Relaxed structures from a DFT study of interstitial Pd at the 90° Shockley partial in Si (Fd-3m)

They can include metastable forms and reference structures, such as a clean host or a free molecule. Learned potentials proposed many of the starting structures, and made any amorphous part.

The defect in the dipole's cell (PdSi576), relaxed in r2SCAN:
577
Lattice="18.8602 -18.9094 0.0129 21.0645 18.9094 -0.0214 0 0 15.3992" pbc="T T T"
Si 19.643 -16.148 0.02
Si 21.83 -15.347 0.02
Si 15.072 -12.994 0.016
Si 21.739 -12.99 0.015
Si 17.293 -12.2 0.018
Si 23.924 -12.161 0.013
Si 10.549 -9.861 0.018
Si 17.262 -9.835 0.014
Si 23.9 -9.82 0.009
Si 19.488 -9.051 0.012
Si 19.519 -6.691 0.012
Si 26.129 -6.699 0
Si 8.258 -5.882 0.01
Si 15.07 -5.894 0.006
Si 21.747 -5.902 0.008
Si 28.342 -5.931 0.021
Si 28.389 -3.585 0.031
Si 15.168 -3.529 0.005
Si 21.851 -3.543 0.009
Si 3.678 -2.757 0.019
Si 17.442 -2.755 0.005
Si 24.086 -2.754 0.001
Si 17.739 -0.406 0.013
Si 1.082 0.398 0.031
Si 19.978 0.398 -0.006
Si 20.261 2.747 0.005
Si 34.014 2.714 0.024
Si 7.339 2.79 0.002
Si 13.745 2.893 0.016
Si 29.33 3.439 0.047
Si 22.51 3.543 0.005
Si 15.955 3.604 0.006
Si 36.226 3.551 0.008
Si 29.36 5.835 0.022
Si 16.017 5.939 0.008
Si 22.618 5.902 0.003
Si 31.608 6.648 0.002
Si 18.227 6.709 0.002
Si 24.862 6.678 0.006
Si 24.893 9.045 0.003
Si 11.644 9.059 -0.01
Si 18.248 9.056 0.003
Si 13.851 9.819 0.024
Si 20.456 9.847 -0.002
Si 27.128 9.829 0.013
Si 20.422 12.203 -0.004
Si 27.102 12.205 0
Si 16.023 12.935 -0.01
Si 22.63 12.994 -0.006
Si 22.535 15.353 -0.008
Si 18.105 16.134 -0.007
Si 3.347 -0.398 0.081
Si 7.628 0.427 0.072
Si 13.83 12.15 0.057
Si 30.604 -2.856 0.16
Si 13.35 0.612 0.263
Si 31.143 -0.618 0.695
Si 11.136 0.615 1.254
Si 33.338 -0.611 1.692
Si 11.72 -3.423 1.806
Si 10.579 2.866 1.76
Si 16.326 -16.145 1.944
Si 18.526 -15.343 1.946
Si 18.424 -12.987 1.94
Si 25.024 -12.96 1.923
Si 13.897 -12.253 1.94
Si 20.631 -12.197 1.937
Si 13.893 -9.86 1.931
Si 20.598 -9.841 1.934
Si 27.187 -9.822 1.906
Si 16.133 -9.061 1.94
Si 29.405 -9.098 1.925
Si 9.43 -9.037 1.944
Si 22.806 -9.042 1.934
Si 29.401 -6.779 1.931
Si 16.166 -6.685 1.942
Si 22.834 -6.692 1.932
Si 9.434 -6.634 1.931
Si 18.413 -5.907 1.938
Si 25.05 -5.911 1.925
Si 11.687 -5.821 1.87
Si 25.139 -3.559 1.927
Si 4.832 -3.534 1.949
Si 18.517 -3.543 1.94
Si 33.752 -2.902 1.929
Si 20.768 -2.752 1.93
Si 14.058 -2.7 1.909
Si 21.043 -0.4 1.915
Si 27.602 -0.43 1.884
Si 23.313 0.391 1.868
Si 37.715 0.404 1.916
Si 23.62 2.74 1.919
Si 4.076 2.76 1.935
Si 16.968 2.755 1.937
Si 32.73 3.39 1.937
Si 19.195 3.545 1.933
Si 25.912 3.492 1.918
Si 6.227 3.607 1.906
Si 12.713 3.728 1.921
Si 32.719 5.805 1.924
Si 19.298 5.9 1.928
Si 25.988 5.87 1.922
Si 12.736 6.035 1.93
Si 14.951 6.735 1.934
Si 21.523 6.696 1.928
Si 8.342 6.766 1.862
Si 28.266 9.033 1.938
Si 14.956 9.061 1.944
Si 21.556 9.056 1.926
Si 17.154 9.844 1.929
Si 23.78 9.845 1.926
Si 17.119 12.187 1.928
Si 23.754 12.21 1.923
Si 19.31 12.987 1.922
Si 25.978 13.009 1.926
Si 19.213 15.338 1.916
Si 21.397 16.143 1.917
Si 21.084 18.502 1.927
Si 31.595 -6.019 2.018
Si 27.355 -2.788 1.955
Si 7.056 -2.706 1.957
Si 14.531 -0.373 2.01
Si 4.477 0.413 2.002
Si 16.749 0.401 1.962
Si 30.38 2.648 2.029
Si 28.249 6.635 1.959
Si 31.579 -3.696 2.089
Si 6.79 -0.34 2.107
Si 29.793 0.342 2.316
Si 11.234 -0.341 3.462
Si 34.266 0.341 3.685
Si 9.469 3.682 3.695
Si 26.089 -9.072 3.838
Si 12.776 -9.029 3.848
Si 26.092 -6.745 3.849
Si 12.792 -6.629 3.825
Si 24.073 -2.759 3.847
Si 10.658 -2.648 3.754
Si 24.295 -0.405 3.826
Si 36.572 -0.416 3.784
Si 26.513 0.369 3.781
Si 33.988 2.707 3.831
Si 13.686 2.782 3.827
Si 22.525 3.539 3.847
Si 36.212 3.534 3.838
Si 22.63 5.903 3.848
Si 9.45 6.006 3.764
Si 24.876 6.683 3.845
Si 18.239 9.034 3.849
Si 24.91 9.06 3.846
Si 20.413 12.194 3.848
Si 27.145 12.254 3.846
Si 22.62 12.985 3.846
Si 22.519 15.341 3.842
Si 18.108 16.145 3.839
Si 19.647 -16.146 3.871
Si 21.833 -15.342 3.871
Si 15.065 -13.009 3.859
Si 21.734 -12.992 3.863
Si 17.289 -12.212 3.862
Si 23.926 -12.195 3.858
Si 10.547 -9.867 3.864
Si 23.89 -9.853 3.855
Si 17.263 -9.847 3.86
Si 19.488 -9.06 3.858
Si 19.521 -6.7 3.857
Si 28.306 -6.044 3.852
Si 15.055 -5.868 3.865
Si 21.745 -5.905 3.855
Si 8.321 -5.802 3.865
Si 28.329 -3.737 3.861
Si 34.817 -3.614 3.881
Si 15.128 -3.492 3.87
Si 21.848 -3.55 3.851
Si 8.309 -3.387 3.855
Si 3.654 -2.767 3.865
Si 17.422 -2.742 3.867
Si 3.333 -0.406 3.873
Si 17.725 -0.393 3.923
Si 1.1 0.405 3.85
Si 13.431 0.425 3.901
Si 19.997 0.396 3.875
Si 20.274 2.748 3.855
Si 26.985 2.698 3.877
Si 7.295 2.892 3.857
Si 15.903 3.552 3.857
Si 29.355 5.827 3.913
Si 15.994 5.903 3.859
Si 31.607 6.639 3.856
Si 18.21 6.684 3.851
Si 11.643 6.77 3.851
Si 11.639 9.09 3.857
Si 13.858 9.809 3.876
Si 20.446 9.837 3.851
Si 27.149 9.863 3.854
Si 13.843 12.13 3.906
Si 16.02 12.952 3.861
Si 30.464 -2.878 4.017
Si 29.321 3.429 3.973
Si 7.703 0.602 4.124
Si 29.894 -0.627 4.499
Si 9.906 0.606 5.124
Si 27.697 -0.619 5.525
Si 10.445 2.85 5.628
Si 11.709 -3.433 5.739
Si 33.42 -0.425 5.708
Si 37.69 0.395 5.711
Si 8.357 6.746 5.713
Si 21.098 18.509 5.747
Si 16.299 -16.154 5.789
Si 18.507 -15.356 5.794
Si 18.413 -12.997 5.791
Si 25.023 -12.946 5.796
Si 13.941 -12.204 5.784
Si 20.622 -12.208 5.789
Si 20.587 -9.853 5.786
Si 13.916 -9.828 5.771
Si 27.194 -9.831 5.759
Si 22.795 -9.061 5.78
Si 29.399 -9.069 5.792
Si 9.429 -9.045 5.79
Si 16.151 -9.046 5.782
Si 16.182 -6.679 5.778
Si 22.815 -6.715 5.781
Si 29.396 -6.747 5.799
Si 9.433 -6.644 5.786
Si 31.603 -6.01 5.836
Si 18.426 -5.904 5.781
Si 25.026 -5.946 5.774
Si 11.681 -5.83 5.764
Si 4.818 -3.551 5.781
Si 25.085 -3.611 5.776
Si 18.534 -3.546 5.78
Si 27.293 -2.901 5.764
Si 20.785 -2.751 5.78
Si 33.7 -2.792 5.78
Si 7.026 -2.709 5.771
Si 14.018 -2.694 5.818
Si 21.07 -0.402 5.793
Si 4.317 0.408 5.823
Si 16.589 0.407 5.845
Si 23.311 0.401 5.778
Si 16.955 2.749 5.784
Si 4.079 2.772 5.783
Si 23.603 2.752 5.782
Si 19.19 3.538 5.777
Si 25.878 3.524 5.784
Si 32.857 3.514 5.786
Si 6.236 3.629 5.801
Si 12.658 3.582 5.754
Si 12.703 5.927 5.762
Si 19.296 5.897 5.777
Si 25.974 5.892 5.781
Si 32.784 5.886 5.775
Si 14.916 6.692 5.784
Si 21.524 6.687 5.773
Si 28.229 6.669 5.807
Si 14.937 9.031 5.798
Si 21.556 9.047 5.773
Si 28.257 9.054 5.786
Si 17.146 9.81 5.774
Si 23.781 9.834 5.772
Si 17.122 12.149 5.768
Si 23.75 12.199 5.768
Si 19.304 12.987 5.771
Si 25.971 12.994 5.771
Si 19.214 15.345 5.766
Si 21.402 16.146 5.767
Si 31.579 -3.69 5.888
Si 6.526 -0.374 5.884
Si 14.266 -0.334 5.947
Si 30.632 2.687 5.875
Si 31.227 0.376 6.099
Si 9.813 -0.373 7.31
Si 10.408 -2.681 7.597
Si 24.467 -0.412 7.646
Si 26.8 0.325 7.553
Si 34.501 0.391 7.608
Si 9.464 3.674 7.587
Si 9.441 5.996 7.641
Si 19.641 -16.149 7.719
Si 21.829 -15.349 7.719
Si 15.073 -12.991 7.716
Si 21.738 -12.992 7.714
Si 17.294 -12.199 7.717
Si 23.922 -12.164 7.712
Si 10.55 -9.861 7.717
Si 17.264 -9.834 7.713
Si 23.897 -9.823 7.708
Si 19.489 -9.05 7.711
Si 12.786 -9.049 7.698
Si 26.103 -9.045 7.684
Si 12.815 -6.664 7.675
Si 19.521 -6.69 7.712
Si 26.121 -6.708 7.699
Si 8.259 -5.883 7.711
Si 15.071 -5.894 7.705
Si 21.749 -5.901 7.708
Si 28.332 -5.946 7.72
Si 28.368 -3.606 7.723
Si 34.808 -3.648 7.671
Si 8.184 -3.509 7.699
Si 15.169 -3.529 7.704
Si 21.856 -3.542 7.709
Si 3.679 -2.757 7.72
Si 17.443 -2.755 7.704
Si 24.092 -2.754 7.702
Si 17.739 -0.406 7.712
Si 36.708 -0.41 7.668
Si 1.081 0.397 7.731
Si 19.977 0.398 7.693
Si 20.261 2.747 7.705
Si 27.033 2.69 7.669
Si 34.013 2.722 7.718
Si 7.339 2.79 7.702
Si 13.744 2.894 7.716
Si 29.338 3.441 7.738
Si 22.511 3.543 7.705
Si 15.954 3.604 7.707
Si 36.226 3.554 7.706
Si 29.364 5.835 7.716
Si 16.016 5.939 7.709
Si 22.618 5.902 7.703
Si 31.612 6.648 7.7
Si 11.646 6.737 7.682
Si 18.227 6.709 7.703
Si 24.863 6.678 7.706
Si 24.893 9.045 7.703
Si 11.643 9.059 7.689
Si 18.248 9.055 7.704
Si 13.848 9.823 7.723
Si 20.456 9.847 7.697
Si 27.128 9.829 7.714
Si 20.422 12.203 7.694
Si 27.103 12.204 7.702
Si 16.021 12.929 7.681
Si 22.63 12.995 7.695
Si 22.536 15.354 7.692
Si 18.098 16.134 7.688
Si 30.575 -2.881 7.836
Si 3.347 -0.398 7.782
Si 7.629 0.427 7.772
Si 13.824 12.155 7.754
Si 13.349 0.612 7.963
Si 31.097 -0.633 8.237
Si 11.135 0.616 8.954
Si 33.276 -0.647 9.288
Si 11.719 -3.424 9.506
Si 10.578 2.867 9.46
Si 16.324 -16.141 9.644
Si 18.526 -15.343 9.644
Si 18.424 -12.986 9.639
Si 25.024 -12.961 9.623
Si 13.9 -12.247 9.639
Si 20.631 -12.197 9.637
Si 13.895 -9.856 9.63
Si 20.599 -9.84 9.633
Si 27.186 -9.823 9.606
Si 16.135 -9.058 9.64
Si 29.404 -9.1 9.625
Si 9.431 -9.04 9.644
Si 22.807 -9.042 9.634
Si 29.398 -6.782 9.631
Si 16.168 -6.683 9.641
Si 22.836 -6.692 9.632
Si 9.435 -6.636 9.631
Si 18.415 -5.905 9.637
Si 25.052 -5.911 9.626
Si 11.687 -5.822 9.569
Si 25.145 -3.558 9.629
Si 4.832 -3.534 9.649
Si 18.519 -3.542 9.64
Si 33.741 -2.909 9.604
Si 20.771 -2.751 9.63
Si 14.057 -2.701 9.608
Si 21.045 -0.4 9.611
Si 27.645 -0.436 9.605
Si 23.316 0.39 9.559
Si 37.707 0.406 9.611
Si 23.622 2.739 9.617
Si 4.075 2.76 9.634
Si 16.968 2.755 9.636
Si 32.741 3.394 9.64
Si 19.194 3.546 9.632
Si 25.916 3.49 9.613
Si 6.226 3.606 9.605
Si 12.712 3.729 9.621
Si 32.725 5.807 9.623
Si 19.298 5.9 9.628
Si 25.99 5.867 9.619
Si 12.735 6.036 9.63
Si 14.95 6.737 9.634
Si 21.522 6.697 9.627
Si 8.342 6.765 9.562
Si 28.268 9.028 9.637
Si 14.953 9.065 9.644
Si 21.555 9.057 9.626
Si 17.152 9.846 9.628
Si 23.78 9.846 9.625
Si 17.116 12.189 9.624
Si 23.755 12.211 9.623
Si 19.308 12.985 9.619
Si 25.978 13.009 9.626
Si 19.211 15.335 9.609
Si 21.395 16.143 9.615
Si 21.079 18.502 9.626
Si 31.587 -6.009 9.715
Si 27.365 -2.793 9.659
Si 7.056 -2.706 9.657
Si 14.53 -0.373 9.709
Si 4.477 0.413 9.702
Si 16.748 0.401 9.66
Si 30.395 2.651 9.717
Si 28.253 6.627 9.658
Si 31.561 -3.684 9.783
Si 6.79 -0.339 9.807
Si 29.869 0.338 9.971
Si 11.234 -0.342 11.162
Pd 31.993 -0.177 11.28
Si 34.322 0.397 11.425
Si 9.468 3.682 11.395
Si 26.088 -9.075 11.539
Si 12.776 -9.03 11.548
Si 12.792 -6.63 11.525
Si 24.076 -2.76 11.547
Si 10.658 -2.648 11.454
Si 24.291 -0.405 11.518
Si 36.586 -0.438 11.483
Si 1.098 0.405 11.547
Si 26.504 0.38 11.462
Si 34.014 2.739 11.543
Si 13.686 2.782 11.527
Si 22.524 3.54 11.543
Si 36.23 3.562 11.54
Si 22.63 5.904 11.546
Si 9.45 6.007 11.464
Si 24.877 6.683 11.542
Si 18.237 9.037 11.549
Si 24.911 9.059 11.544
Si 20.412 12.194 11.546
Si 27.146 12.252 11.546
Si 22.619 12.985 11.545
Si 22.517 15.342 11.54
Si 18.107 16.127 11.535
Si 19.646 -16.145 11.57
Si 21.832 -15.343 11.571
Si 15.075 -12.989 11.56
Si 21.734 -12.992 11.563
Si 17.297 -12.201 11.562
Si 23.926 -12.196 11.557
Si 10.547 -9.87 11.564
Si 23.889 -9.854 11.555
Si 17.268 -9.839 11.559
Si 19.492 -9.055 11.558
Si 19.523 -6.697 11.557
Si 26.09 -6.749 11.55
Si 28.305 -6.052 11.555
Si 15.054 -5.869 11.564
Si 21.747 -5.904 11.555
Si 8.322 -5.803 11.564
Si 28.33 -3.746 11.565
Si 34.807 -3.607 11.568
Si 15.128 -3.492 11.569
Si 21.85 -3.549 11.551
Si 8.309 -3.388 11.554
Si 3.653 -2.766 11.564
Si 17.422 -2.743 11.566
Si 3.331 -0.406 11.571
Si 17.723 -0.393 11.621
Si 13.431 0.425 11.601
Si 19.995 0.396 11.57
Si 20.273 2.748 11.554
Si 26.988 2.703 11.574
Si 7.295 2.892 11.556
Si 15.902 3.553 11.556
Si 29.359 5.813 11.613
Si 15.993 5.905 11.558
Si 31.609 6.635 11.556
Si 18.209 6.687 11.551
Si 11.643 6.772 11.551
Si 11.638 9.091 11.558
Si 13.856 9.816 11.575
Si 20.445 9.838 11.55
Si 27.15 9.86 11.553
Si 13.839 12.14 11.604
Si 16.016 12.958 11.557
Si 30.466 -2.887 11.742
Si 29.33 3.41 11.674
Si 7.703 0.602 11.823
Si 29.843 -0.667 12.327
Si 9.907 0.607 12.824
Si 27.624 -0.61 13.232
Si 10.445 2.85 13.328
Si 11.709 -3.433 13.439
Si 37.691 0.397 13.409
Si 8.357 6.747 13.414
Si 21.098 18.51 13.445
Si 16.302 -16.151 13.489
Si 18.51 -15.355 13.495
Si 18.414 -12.996 13.491
Si 25.024 -12.945 13.496
Si 13.94 -12.203 13.486
Si 20.623 -12.207 13.489
Si 20.588 -9.852 13.487
Si 13.915 -9.828 13.472
Si 27.196 -9.829 13.459
Si 22.795 -9.061 13.48
Si 29.402 -9.066 13.494
Si 9.429 -9.046 13.49
Si 16.151 -9.046 13.482
Si 16.181 -6.679 13.479
Si 22.815 -6.715 13.482
Si 29.402 -6.744 13.502
Si 9.433 -6.645 13.486
Si 31.608 -6.004 13.544
Si 18.426 -5.904 13.481
Si 25.026 -5.948 13.475
Si 11.68 -5.83 13.463
Si 4.817 -3.552 13.48
Si 25.085 -3.612 13.478
Si 18.532 -3.546 13.479
Si 27.295 -2.906 13.468
Si 20.782 -2.751 13.478
Si 33.719 -2.791 13.487
Si 7.026 -2.709 13.47
Si 14.018 -2.695 13.518
Si 21.063 -0.401 13.488
Si 33.436 -0.43 13.453
Si 4.317 0.408 13.522
Si 16.589 0.407 13.544
Si 23.301 0.404 13.468
Si 16.955 2.749 13.483
Si 4.079 2.772 13.483
Si 23.6 2.753 13.479
Si 19.19 3.538 13.475
Si 25.874 3.528 13.478
Si 32.855 3.509 13.494
Si 6.236 3.63 13.5
Si 12.659 3.582 13.454
Si 12.704 5.927 13.461
Si 19.296 5.897 13.475
Si 25.973 5.894 13.478
Si 32.782 5.883 13.479
Si 14.916 6.694 13.483
Si 21.524 6.688 13.472
Si 28.23 6.662 13.506
Si 14.937 9.033 13.496
Si 21.555 9.048 13.472
Si 28.258 9.049 13.485
Si 17.144 9.816 13.474
Si 23.781 9.833 13.471
Si 17.118 12.158 13.468
Si 23.75 12.199 13.467
Si 19.304 12.984 13.471
Si 25.971 12.993 13.469
Si 19.214 15.341 13.468
Si 21.401 16.146 13.466
Si 31.595 -3.682 13.605
Si 6.526 -0.374 13.583
Si 14.266 -0.334 13.646
Si 30.631 2.672 13.597
Si 31.209 0.371 13.927
Si 9.813 -0.373 15.009
Si 10.407 -2.681 15.296
Si 24.438 -0.41 15.341
Si 26.753 0.341 15.253
Si 34.513 0.38 15.344
Si 9.464 3.674 15.287
Si 9.442 5.997 15.341
Si 12.785 -9.049 15.399
Si 26.108 -9.039 15.385
Si 12.814 -6.664 15.375
Si 34.813 -3.641 15.386
Si 8.184 -3.509 15.398
Si 36.721 -0.41 15.369
Si 27.022 2.7 15.368
Si 11.647 6.737 15.382
